Computed values

r2SCAN+rVV10 gives CdAsBr (P2₁/m) a Cd 4d orbital occupancy per atom of 10, a VBM-referenced center of mass of the occupied Cd 4d partial DOS of -8.82 eV, an As 4s orbital occupancy per atom of 1.8, a VBM-referenced center of mass of the occupied As 4s partial DOS of -11.15 eV, an As 4p orbital occupancy per atom of 3.7 and a VBM-referenced center of mass of the occupied As 4p partial DOS of -3.29 eV.
r2SCAN+rVV10 gives K₂TlSeS (P2₁/m) a K 3p orbital occupancy per atom of 6.0, an occupied K 3p band centre relative to EF of -14.43 eV, a Tl 6s orbital occupancy per atom of 1.5, an occupied Tl 6s band centre relative to EF of -5.97 eV, a Tl 6p orbital occupancy per atom of 1.5 and a Se 4p orbital occupancy per atom of 4.7.
r2SCAN+U gives Ce₂Ti₂SiO₉ (C2/m) a Ce 5d orbital occupancy per atom of 1.1, a VBM-referenced center of mass of the occupied Ce 5d partial DOS of -5.02 eV, a Ce 4f orbital occupancy per atom of 1.2, a VBM-referenced center of mass of the occupied Ce 4f partial DOS of -0.42 eV, a Ti 3d orbital occupancy per atom of 1.9 and a VBM-referenced center of mass of the occupied Ti 3d partial DOS of -5.64 eV.
DFT-r2SCAN predicts that LaMn4P12 (Im-3) has a P 3p orbital occupancy per atom of 3.4 and an occupied P 3p band centre relative to EF of -4.38 eV.
r2SCAN+rVV10 gives Ba₈RhAu₂ (C2/m) a Ba 5p orbital occupancy per atom of 6.0, an occupied Ba 5p band centre relative to EF of -14.47 eV, a Rh 4d orbital occupancy per atom of 9.1, an occupied Rh 4d band centre relative to EF of -1.83 eV, an Au 5d orbital occupancy per atom of 9.8 and an occupied Au 5d band centre relative to EF of -5.09 eV.
DFT-r2SCAN predicts that Ag₂CO₃ (C2/c) has an Ag 4d orbital occupancy per atom of 9.9, a VBM-referenced center of mass of the occupied Ag 4d partial DOS of -2.44 eV, a C 2p orbital occupancy per atom of 1.4, a VBM-referenced center of mass of the occupied C 2p partial DOS of -7.23 eV, an O 2p orbital occupancy per atom of 4.8 and a VBM-referenced center of mass of the occupied O 2p partial DOS of -4.45 eV.
DFT-r2SCAN predicts that PdCuGa₆ (C2/m) has a Pd 4d orbital occupancy per atom of 9.2, an occupied Pd 4d band centre relative to EF of -4.10 eV, a Cu 3d orbital occupancy per atom of 9.7, an occupied Cu 3d band centre relative to EF of -3.73 eV, a Ga 4s orbital occupancy per atom of 1.1 and an occupied Ga 4s band centre relative to EF of -6.35 eV.
DFT-r2SCAN predicts that BaCo₂Ga₆Al₃ (P6/mmm) has a Ba 5p orbital occupancy per atom of 5.9, an occupied Ba 5p band centre relative to EF of -14.03 eV, a Co 3d orbital occupancy per atom of 8.1, an occupied Co 3d band centre relative to EF of -2.11 eV, a Ga 4s orbital occupancy per atom of 1.1 and an occupied Ga 4s band centre relative to EF of -6.42 eV.
DFT-r2SCAN predicts that Y5TiAs6 (C2/m) has an Y 4d orbital occupancy per atom of 2.0, a Ti 3d orbital occupancy per atom of 2.7, an occupied Ti 3d band centre relative to EF of -2.52 eV, an As 4s orbital occupancy per atom of 1.5, an occupied As 4s band centre relative to EF of -10.90 eV and an As 4p orbital occupancy per atom of 4.0.
DFT-r2SCAN predicts that Ba₂InRuO₆ (P3̄m1) has a Ba 5p orbital occupancy per atom of 5.9, a VBM-referenced center of mass of the occupied Ba 5p partial DOS of -11.30 eV, an In 5s orbital occupancy per atom of 0.5, a VBM-referenced center of mass of the occupied In 5s partial DOS of -6.08 eV, an In 5p orbital occupancy per atom of 0.7 and a VBM-referenced center of mass of the occupied In 5p partial DOS of -4.17 eV.
DFT-r2SCAN gives Sc₈IrGa₃ (P6₃mc) a Ga 4p orbital occupancy per atom of 2.9 and an occupied Ga 4p band centre relative to EF of -1.90 eV.
DFT-r2SCAN gives MgRuSn₄ (I4/mcm) a Ru 4d orbital occupancy per atom of 7.6, an occupied Ru 4d band centre relative to EF of -2.76 eV, a Sn 5s orbital occupancy per atom of 1.5, an occupied Sn 5s band centre relative to EF of -7.68 eV, a Sn 5p orbital occupancy per atom of 2.7 and an occupied Sn 5p band centre relative to EF of -3.79 eV.
DFT-r2SCAN gives LuFeB₄ (Pbam) a Lu 5d orbital occupancy per atom of 2.2, an occupied Lu 5d band centre relative to EF of -4.72 eV, a Lu 4f orbital occupancy per atom of 14, an occupied Lu 4f band centre relative to EF of -4.44 eV, a Fe 3d orbital occupancy per atom of 6.7 and an occupied Fe 3d band centre relative to EF of -2.61 eV.
r2SCAN+rVV10 gives C₂₀H₃₆N₆NiS₂ (P1̄) a N 2p orbital occupancy per atom of 3.7, a VBM-referenced center of mass of the occupied N 2p partial DOS of -4.64 eV, a H 1s orbital occupancy per atom of 0.6, a VBM-referenced center of mass of the occupied H 1s partial DOS of -5.23 eV, a Ni 3d orbital occupancy per atom of 8.6 and a VBM-referenced center of mass of the occupied Ni 3d partial DOS of -0.90 eV.
DFT-r2SCAN gives Au4AlP10 (R3m) an Au 5d orbital occupancy per atom of 9.5, an occupied Au 5d band centre relative to EF of -4.75 eV, an Al 3p orbital occupancy per atom of 2.0, an occupied Al 3p band centre relative to EF of -4.22 eV, a P 3p orbital occupancy per atom of 3.5 and an occupied P 3p band centre relative to EF of -4.61 eV.
r2SCAN+rVV10 gives C₁₅H₁₂N₂O₄S (P1̄) a C 2p orbital occupancy per atom of 2.5, a VBM-referenced center of mass of the occupied C 2p partial DOS of -6.22 eV, a H 1s orbital occupancy per atom of 0.6, a VBM-referenced center of mass of the occupied H 1s partial DOS of -6.75 eV, an O 2p orbital occupancy per atom of 4.1 and a VBM-referenced center of mass of the occupied O 2p partial DOS of -5.69 eV.